Simulation summary

When hexagonal B2Rh6Sn5 in P-62m is calculated with r²SCAN + spin-orbit coupling (remark: The undoped crystal's own electrons and holes change the coefficient by 10 μV/K or more up to 10²¹ per cm³ at 300 K, up to 10²¹ at 600 K and up to 10²¹ at 900 K, and the second set's often at heavier doping and lower temperature too. Those values hang on the overlap, and on giving electrons and holes the same relaxation time. r2SCAN can close a real gap. HSE06 gives these bands no gap), the ni at room temperature is 1.6e+21 cm^-3, the ni at 600 K is 1.6e+21 cm^-3 and the ni at 900 K is 1.8e+21 cm^-3.

When trigonal Ag2HfS6Sc2 in P-31m is calculated with r²SCAN + spin-orbit coupling (remark: The undoped crystal's own electrons and holes change the coefficient by 10 μV/K or more up to 10¹⁸ per cm³ at 900 K, and the second set's often at heavier doping and lower temperature too. Those values hang on the gap, and on giving electrons and holes the same relaxation time. r2SCAN usually makes a gap too narrow. HSE06 gives these bands a gap of 1.82 eV), the ni at 600 K is 1.2e+15 cm^-3 and the ni at 900 K is 1.3e+17 cm^-3.

We ran r²SCAN + spin-orbit coupling on hexagonal AgGeSc in P-62m (remark: The undoped crystal's own electrons and holes change the coefficient by 10 μV/K or more up to 10²⁰ per cm³ at 300 K, up to 10²¹ at 600 K and up to 10²¹ at 900 K, and the second set's often at heavier doping and lower temperature too. Those values, of which some even have their sign reversed, hang on the overlap, and on giving electrons and holes the same relaxation time. r2SCAN can close a real gap. HSE06 gives these bands no gap) and found that its ni at room temperature is 2.7e+20 cm^-3, its ni at 600 K is 3.8e+20 cm^-3 and its ni at 900 K is 5.1e+20 cm^-3.

We ran r²SCAN + spin-orbit coupling on stannite Ag2CdGeSe4 (remark: The undoped crystal's own electrons and holes change the coefficient by 10 μV/K or more up to 10¹⁹ per cm³ at 600 K and up to 10²⁰ at 900 K, and the second set's often at heavier doping and lower temperature too. Those values, of which some even have their sign reversed, hang on the gap, and on giving electrons and holes the same relaxation time. r2SCAN usually makes a gap too narrow. HSE06 gives these bands a gap of 0.81 eV) and found that its ni at room temperature is 1.6e+16 cm^-3, its ni at 600 K is 8.2e+17 cm^-3 and its ni at 900 K is 4.4e+18 cm^-3.

We ran HSE06 + spin-orbit coupling on HgCd2Se2S in Cmc21 and found that its ni at 600 K is 2.9e+14 cm^-3 and its ni at 900 K is 2.2e+16 cm^-3.

We ran r²SCAN + spin-orbit coupling on orthorhombic MoTe4W in Cmm2 (remark: The undoped crystal's own electrons and holes change the coefficient by 10 μV/K or more up to 10¹⁹ per cm³ at 900 K, and the second set's often at heavier doping and lower temperature too. Those values hang on the gap, and on giving electrons and holes the same relaxation time. r2SCAN usually makes a gap too narrow. HSE06 gives these bands a gap of 1.07 eV) and found that its ni at 600 K is 3.6e+16 cm^-3 and its ni at 900 K is 1.3e+18 cm^-3.

We ran r²SCAN + spin-orbit coupling on monoclinic As4HfNi3PdTi2 in Pm (remark: The undoped crystal's own electrons and holes change the coefficient by 10 μV/K or more up to 10²⁰ per cm³ at 300 K, up to 10²¹ at 600 K and up to 10²¹ at 900 K, and the second set's often at heavier doping and lower temperature too. Those values, of which some even have their sign reversed, hang on the overlap, and on giving electrons and holes the same relaxation time. r2SCAN can close a real gap. HSE06 gives these bands no gap) and found that its ni at room temperature is 1.9e+20 cm^-3, its ni at 600 K is 4e+20 cm^-3 and its ni at 900 K is 7.1e+20 cm^-3.

We ran HSE06 + spin-orbit coupling on Cu2InBSe4 in I-4 and found that its ni at 900 K is 1.2e+15 cm^-3.

We ran r²SCAN + spin-orbit coupling on monoclinic Cu2HgSe2SnTe2 in C2 (remark: The undoped crystal's own electrons and holes change the coefficient by 10 μV/K or more up to 10¹⁹ per cm³ at 300 K, up to 10²⁰ at 600 K and up to 10²⁰ at 900 K, and the second set's often at heavier doping and lower temperature too. Those values, of which some even have their sign reversed, hang on the overlap, and on giving electrons and holes the same relaxation time. r2SCAN can close a real gap. HSE06 gives these bands a gap of 0.27 eV) and found that its ni at room temperature is 9.1e+18 cm^-3, its ni at 600 K is 2.5e+19 cm^-3 and its ni at 900 K is 5.2e+19 cm^-3.

When IrSbTe in P213 is calculated with HSE06 + spin-orbit coupling, the ni at 600 K is 6.8e+14 cm^-3 and the ni at 900 K is 7.9e+16 cm^-3.

We ran DFT-HSE06 on hexagonal AgPbPr in P63mc and found that its ni at room temperature is 2.4e+20 cm^-3, its ni at 600 K is 2.6e+20 cm^-3 and its ni at 900 K is 3.1e+20 cm^-3.

When SrP3 in C2/m is calculated with HSE06 + spin-orbit coupling, the ni at room temperature is 9.4e+15 cm^-3, the ni at 600 K is 6.5e+17 cm^-3 and the ni at 900 K is 3.8e+18 cm^-3.

We ran r²SCAN + spin-orbit coupling on rhombohedral O12TeTl6 in R-3 (remark: The undoped crystal's own electrons and holes change the coefficient by 10 μV/K or more up to 10²⁰ per cm³ at 300 K, up to 10²¹ at 600 K and up to 10²¹ at 900 K, and the second set's often at heavier doping and lower temperature too. Those values, of which some even have their sign reversed, hang on the gap, and on giving electrons and holes the same relaxation time. r2SCAN usually makes a gap too narrow. HSE06 gives these bands a gap of 0.81 eV; The holes are so heavy that they may hop rather than move in bands, which the calculation assumes) and found that its ni at room temperature is 4.6e+18 cm^-3, its ni at 600 K is 2.4e+19 cm^-3 and its ni at 900 K is 5.3e+19 cm^-3.

We ran HSE06 + spin-orbit coupling on orthorhombic CaPPt in Pmc21 and found that its ni at room temperature is 1.5e+19 cm^-3, its ni at 600 K is 3.8e+19 cm^-3 and its ni at 900 K is 7e+19 cm^-3.

We ran HSE06 + spin-orbit coupling on chalcopyrite CuGaTe2 in I-42d and found that its ni at 600 K is 2e+14 cm^-3 and its ni at 900 K is 2.5e+16 cm^-3.

We ran HSE06 + spin-orbit coupling on monoclinic Ag4Ge2HgS7 in Cc and found that its ni at 900 K is 2.8e+15 cm^-3.

We ran r²SCAN + spin-orbit coupling on monoclinic SbSe2 in C2/m (remark: The undoped crystal's own electrons and holes change the coefficient by 10 μV/K or more up to 10¹⁹ per cm³ at 900 K, and the second set's often at heavier doping and lower temperature too. Those values hang on the gap, and on giving electrons and holes the same relaxation time. r2SCAN usually makes a gap too narrow. HSE06 gives these bands a gap of 1.14 eV) and found that its ni at 600 K is 2.5e+16 cm^-3 and its ni at 900 K is 8.5e+17 cm^-3.

When monoclinic AgGaSeTe in Cc is calculated with r²SCAN + spin-orbit coupling (remark: The undoped crystal's own electrons and holes change the coefficient by 10 μV/K or more up to 10¹⁸ per cm³ at 900 K, and the second set's often at heavier doping and lower temperature too. Those values hang on the gap, and on giving electrons and holes the same relaxation time. r2SCAN usually makes a gap too narrow. HSE06 gives these bands a gap of 1.20 eV), the ni at 600 K is 8.3e+15 cm^-3 and the ni at 900 K is 2e+17 cm^-3.

We ran r²SCAN + spin-orbit coupling on hexagonal AuGeLu in P63mc (remark: The undoped crystal's own electrons and holes change the coefficient by 10 μV/K or more up to 10²⁰ per cm³ at 300 K, up to 10²⁰ at 600 K and up to 10²⁰ at 900 K, and the second set's often at heavier doping and lower temperature too. Those values, of which some even have their sign reversed, hang on the overlap, and on giving electrons and holes the same relaxation time. r2SCAN can close a real gap) and found that its ni at room temperature is 1.8e+20 cm^-3, its ni at 600 K is 2.3e+20 cm^-3 and its ni at 900 K is 3e+20 cm^-3.

When tetragonal LaTe2 in P4/nmm is calculated with r²SCAN + spin-orbit coupling (remark: The undoped crystal's own electrons and holes change the coefficient by 10 μV/K or more up to 10²⁰ per cm³ at 300 K, up to 10²¹ at 600 K and up to 10²¹ at 900 K, and the second set's often at heavier doping and lower temperature too. Those values hang on the overlap, and on giving electrons and holes the same relaxation time. r2SCAN can close a real gap), the ni at room temperature is 2.6e+21 cm^-3, the ni at 600 K is 2.6e+21 cm^-3 and the ni at 900 K is 2.6e+21 cm^-3.

We ran r²SCAN + spin-orbit coupling on rhombohedral Ag3LaS3 in R-3 and found that its ni at 900 K is 4e+15 cm^-3.

We ran r²SCAN + spin-orbit coupling on monoclinic GeIr2Se5 in P2/m (remark: The undoped crystal's own electrons and holes change the coefficient by 10 μV/K or more up to 10¹⁸ per cm³ at 600 K and up to 10¹⁹ at 900 K, and the second set's often at heavier doping and lower temperature too. Those values, of which some even have their sign reversed, hang on the gap, and on giving electrons and holes the same relaxation time. r2SCAN usually makes a gap too narrow. HSE06 gives these bands a gap of 1.30 eV) and found that its ni at 600 K is 1.2e+17 cm^-3 and its ni at 900 K is 2.8e+18 cm^-3.

When Ba2TeSe3 in Immm is calculated with HSE06 + spin-orbit coupling, the ni at room temperature is 8.2e+20 cm^-3, the ni at 600 K is 8.2e+20 cm^-3 and the ni at 900 K is 8.3e+20 cm^-3.

When orthorhombic Ge5STe4 in Imm2 is calculated with HSE06 + spin-orbit coupling, the ni at room temperature is 8.1e+14 cm^-3, the ni at 600 K is 3.2e+17 cm^-3 and the ni at 900 K is 3.6e+18 cm^-3.